Simulation summary

| Compound | Symmetry | Method | Result |
|---|---|---|---|
| LiCu₂AsS₄ | I4̄2m | the study of doping limits (r2SCAN, against HSE06's band edges) | p-type doping limit above the valence-band top -0.38 eV; n-type doping limit below the conduction-band bottom 0.66 eV |
| GaMoTe₂S | R3m | the study of doping limits (r2SCAN+rVV10, against HSE06's band edges) | p-type doping limit above the valence-band top -0.67 eV |